Relaxed structures from a DFT study of the aqueous equilibrium [Bi(C2H8N2)(H2O)5]³⁺ ⇌ [Bi(C2H8N2)(OH)(H2O)4]²⁺ + H⁺; ligand, in any protonation state: ethylenediamine

They can include metastable forms and fragments. Learned potentials proposed many of the starting structures.

A dissolved species (1 Bi, 2 C, 15 H, 2 N and 4 O atoms, charge +2, singlet), relaxed in B3LYP-D4 in a continuum of water:
24
pbc="F F F"
Bi 0.947 -0.614 0.33
N -1.309 -0.841 -0.401
C -2.09 0.401 -0.204
C -1.262 1.599 -0.64
N 0.024 1.606 0.093
H -1.287 -1.104 -1.391
H -1.73 -1.625 0.105
H -3.028 0.361 -0.777
H -2.341 0.475 0.864
H -1.042 1.542 -1.715
H -1.82 2.529 -0.454
H 0.708 2.216 -0.366
H -0.101 1.964 1.045
O 2.641 0.828 1.749
O 0.991 -0.336 -2.41
O -0.045 -0.726 2.236
O 0.474 -3.198 0.127
H 3.298 1.282 1.196
H 2.232 1.532 2.279
H 0.745 0.536 -2.759
H 1.9 -0.478 -2.722
H 0.618 -0.693 2.945
H 0.196 -3.573 0.979
H 1.281 -3.685 -0.109

A dissolved species (1 Bi, 2 C, 17 H, 2 N and 5 O atoms, charge +2, singlet), relaxed in B3LYP-D4 in a continuum of water:
27
pbc="F F F"
Bi -0.149 0.697 -0.053
N 0.294 -1.085 1.506
C 0.386 -2.401 0.836
C 1.224 -2.274 -0.426
N 0.646 -1.233 -1.303
H 1.168 -0.864 1.993
H -0.448 -1.082 2.211
H -0.634 -2.725 0.587
H 0.83 -3.15 1.51
H 1.269 -3.243 -0.946
H 2.252 -1.976 -0.173
H -0.169 -1.595 -1.807
H 1.322 -0.93 -2.011
O -1.878 2.912 -0.634
O -0.88 1.593 2.325
O -2.066 -0.283 -0.066
O 2.589 0.805 0.445
O -0.705 1.263 -2.579
H -1.542 3.793 -0.405
H -2.708 0.282 -0.525
H -0.118 1.889 2.851
H 2.926 1.653 0.114
H -1.342 1.974 -2.372
H 3.137 0.136 0.004
H -2.764 2.872 -0.239
H -1.415 2.393 2.193
H -1.223 0.58 -3.036

A dissolved species (1 Bi, 2 C, 13 H, 2 N and 3 O atoms, charge +2, singlet), relaxed in B3LYP-D4 in a continuum of water:
21
pbc="F F F"
Bi -1.28 0.232 0.066
N 0.363 -0.759 -1.368
C 1.672 -0.923 -0.696
C 1.454 -1.425 0.722
N 0.571 -0.482 1.444
H 0.446 -0.177 -2.208
H -0.004 -1.667 -1.676
H 2.169 0.058 -0.683
H 2.307 -1.626 -1.254
H 2.419 -1.529 1.239
H 0.96 -2.408 0.709
H 1.082 0.366 1.711
H 0.212 -0.897 2.31
O -2.31 0.759 -2.268
O -0.182 1.999 -0.339
O -1.795 1.537 2.251
H -1.719 1.286 -2.831
H -2.526 -0.029 -2.794
H -0.638 2.759 0.059
H -2.185 0.98 2.945
H -1.014 1.944 2.661

A dissolved species (1 Bi, 2 C, 13 H, 2 N and 3 O atoms, charge +2, singlet), relaxed in B3LYP-D4 in a continuum of water:
21
pbc="F F F"
Bi 0.329 1.995 -0.181
N -0.819 -1.507 -0.048
C 0.542 -2.071 0.185
C 1.494 -1.106 0.869
N 1.851 0.079 0.054
H -0.81 -0.776 -0.808
H -1.176 -1.02 0.789
H 0.933 -2.394 -0.791
H 0.429 -2.956 0.824
H 1.071 -0.758 1.823
H 2.408 -1.674 1.1
H 2.121 -0.208 -0.894
H 2.69 0.51 0.458
O -0.932 1.058 1.263
O -1.773 3.374 -0.651
O -0.474 0.676 -1.669
H -1.482 -2.245 -0.31
H -0.734 1.394 2.154
H -1.825 3.695 -1.568
H -2.587 2.861 -0.513
H -1.257 1.074 -2.084

A dissolved species with 12 outer waters (1 Bi, 2 C, 41 H, 2 N and 17 O atoms, charge +2, singlet), relaxed in B3LYP-D4 in a continuum of water:
63
pbc="F F F"
Bi -0.328 -0.106 0.279
N 0.427 -1.898 1.738
C 0.464 -3.199 1.043
C 1.101 -3.015 -0.327
N 0.362 -1.985 -1.079
H 1.368 -1.653 2.077
H -0.189 -1.933 2.553
H -0.568 -3.565 0.938
H 1.033 -3.939 1.627
H 1.108 -3.971 -0.872
H 2.141 -2.677 -0.217
H -0.487 -2.37 -1.501
H 0.937 -1.569 -1.822
O -1.839 2.323 -0.057
O -0.467 0.83 2.79
O -2.256 -1.074 0.72
O 2.347 0.256 0.184
O -1.114 0.154 -2.215
H -1.618 2.845 0.744
H -2.968 -0.439 0.485
H 0.402 0.759 3.252
H 2.382 1.202 0.442
H -1.083 1.106 -2.457
H 2.48 0.187 -0.8
H -2.754 1.975 0.017
H -1.111 0.223 3.232
H -2.052 -0.119 -2.345
O -2.734 -2.909 -1.156
H -3.294 -3.627 -0.826
H -2.563 -2.314 -0.372
O 2.136 2.73 1.471
H 2.734 3.486 1.371
H 1.237 3.113 1.604
O 2.126 1.031 3.659
H 2.332 1.466 4.5
H 2.263 1.716 2.96
O 3.327 -1.143 2.359
H 3.151 -0.726 1.488
H 3.027 -0.449 2.983
O 4.804 -0.869 -3.604
H 4.746 -1.66 -4.163
H 5.467 -1.095 -2.933
O 1.679 2.393 -3.265
H 0.756 2.616 -3.003
H 1.718 2.566 -4.218
O -4.152 0.837 -0.212
H -5.07 0.923 0.083
H -4.18 0.351 -1.07
O -2.325 -1.058 3.42
H -2.422 -1.122 2.43
H -3.193 -0.786 3.753
O 2.364 -0.155 -2.466
H 2.121 0.727 -2.836
H 3.222 -0.399 -2.88
O -3.721 -0.728 -2.419
H -3.509 -1.631 -2.068
H -4.173 -0.855 -3.266
O -0.51 3.414 2.068
H -0.71 4.083 2.74
H -0.6 2.535 2.514
O -0.922 2.909 -2.487
H -1.303 2.863 -1.57
H -1.546 3.422 -3.021

A dissolved species with 12 outer waters (1 Bi, 2 C, 39 H, 2 N and 16 O atoms, charge +2, singlet), relaxed in B3LYP-D4 in a continuum of water:
60
pbc="F F F"
Bi 0.366 0.018 0.026
N -1.711 -0.938 -0.675
C -2.802 0.06 -0.673
C -2.303 1.364 -1.277
N -1.118 1.832 -0.528
H -1.586 -1.331 -1.619
H -1.938 -1.722 -0.056
H -3.666 -0.313 -1.244
H -3.12 0.218 0.368
H -2.002 1.209 -2.323
H -3.102 2.12 -1.256
H -0.583 2.523 -1.062
H -1.39 2.28 0.352
O 1.466 2.188 0.985
O 0.72 0.108 -2.635
O -0.622 -0.225 1.972
O 0.961 -2.532 0.293
H 2.282 1.776 1.376
H 0.95 2.541 1.754
H 0.809 1.05 -2.94
H 1.617 -0.31 -2.645
H 0.034 -0.041 2.681
H 0.275 -2.879 0.92
H 0.863 -2.993 -0.576
O -0.956 -2.921 2.165
H -0.92 -1.929 2.176
H -1.807 -3.131 1.724
O -3.351 -3.419 0.77
H -3.302 -3.676 -0.164
H -4.043 -2.741 0.803
O 1.656 3.955 -1.093
H 1.133 4.733 -0.845
H 1.604 3.348 -0.313
O 0.871 2.696 -3.37
H -0.002 3.033 -3.622
H 1.117 3.196 -2.549
O 3.416 0.706 2.142
H 2.779 0.517 2.865
H 3.447 -0.11 1.592
O 0.024 2.943 3.17
H -0.913 2.643 3.046
H -0.012 3.835 3.545
O 2.949 -1.471 -2.365
H 3.244 -1.421 -1.431
H 2.365 -2.259 -2.386
O 3.52 -1.544 0.457
H 4.232 -2.16 0.689
H 2.683 -2.056 0.552
O -0.934 -1.858 -3.412
H -0.36 -1.055 -3.336
H -1.247 -1.889 -4.328
O -2.333 1.661 2.762
H -1.789 0.912 2.386
H -2.947 1.918 2.058
O 0.941 -3.462 -2.262
H 0.212 -3.026 -2.77
H 0.957 -4.389 -2.542
O 1.269 0.589 3.931
H 1.209 0.332 4.863
H 0.89 1.495 3.874

A dissolved species with 12 outer waters (1 Bi, 2 C, 43 H, 2 N and 18 O atoms, charge +2, singlet), relaxed in B3LYP-D4 in a continuum of water:
66
pbc="F F F"
Bi -0.077 0.078 0.195
N -1.356 0.757 2.168
C -2.189 -0.337 2.707
C -2.866 -1.074 1.561
N -1.85 -1.548 0.602
H -0.697 1.094 2.873
H -1.947 1.553 1.908
H -2.949 0.055 3.4
H -1.536 -1.021 3.265
H -3.458 -1.915 1.954
H -3.548 -0.399 1.027
H -1.408 -2.41 0.929
H -2.27 -1.742 -0.314
O 2.42 0.286 -1.115
O -2.303 1.155 -0.941
O 1.148 -0.779 1.805
O -1.287 3.388 -2.073
O 0.607 -2.069 -1.013
O 0.859 2.471 0.934
H 2.8 1.179 -0.97
H 2.949 -0.359 -0.592
H -1.943 1.889 -1.504
H -2.609 0.426 -1.534
H 2.001 -1.078 1.416
H -1.176 3.802 -1.192
H -0.373 3.276 -2.435
H 0.446 -2.922 -0.544
H 0.155 -2.115 -1.887
H 1.17 2.302 1.858
H 0.115 3.124 0.965
O 1.382 0.244 -3.601
H 2.06 0.06 -4.269
H 1.84 0.147 -2.725
O -0.522 -1.69 -3.48
H 0.147 -0.975 -3.641
H -0.433 -2.317 -4.214
O 3.538 -1.592 0.548
H 3.461 -2.561 0.346
H 4.39 -1.478 0.993
O 0.467 -4.317 0.52
H 0.322 -3.948 1.435
H -0.133 -5.072 0.424
O 1.692 1.4 3.298
H 2.632 1.466 3.522
H 1.586 0.531 2.821
O 0.195 -3.033 2.857
H 0.554 -2.16 2.521
H 0.814 -3.321 3.544
O 3.188 -4.248 0.072
H 2.217 -4.378 0.194
H 3.361 -4.496 -0.849
O 1.222 3.027 -3.124
H 1.841 3.092 -2.363
H 1.255 2.08 -3.382
O -2.909 -1.134 -2.273
H -3.654 -1.213 -2.887
H -2.102 -1.342 -2.803
O 2.816 2.991 -0.829
H 2.144 2.945 -0.101
H 3.525 3.574 -0.521
O -1.239 4.158 0.656
H -2.107 3.726 0.856
H -1.278 5.044 1.045
O -3.487 2.64 0.973
H -4.353 3.027 0.775
H -3.263 2.055 0.207
